DFT results

ScAlN2 (R-3m), +1.12% shear strain between [0001] and [11-20]
functional: PBEsol
remark: without LO-TO splitting
highest Γ-point phonon frequency: 682 cm^-1